Calculated properties

1. B4 zinc oxide, zinc vacancy, charge +1, spin 3/2, about C3v symmetry, nucleus: Zn with 4 O at 1.96 to 1.98 Å, 4.84 Å from the atom with the most spin, mean of 6 alike: HSE06 (remark: the isotropic part lacks core polarization) smallest-magnitude principal value of the ⁶⁷Zn hyperfine tensor -0.34 MHz, intermediate-magnitude principal value of the ⁶⁷Zn hyperfine tensor -0.59 MHz, ⁶⁷Zn principal hyperfine coupling constant (largest in magnitude) -0.66 MHz
2. IGZO in P2/m, complex of substitutional magnesium on the zinc site and fluorine in an interstitial position, Ga and Zn ordered in rows, charge 0, spin 1/2, about C1 symmetry, nucleus: Zn with 5 O at 1.96 to 2.08 Å, 2.08 Å from the atom with the most spin: HSE06 (remark: a lower, rearranged state exists; the isotropic part lacks core polarization) smallest-magnitude principal value of the ⁶⁷Zn hyperfine tensor -22.0 MHz, intermediate-magnitude principal value of the ⁶⁷Zn hyperfine tensor -25.0 MHz, ⁶⁷Zn principal hyperfine coupling constant (largest in magnitude) -26.9 MHz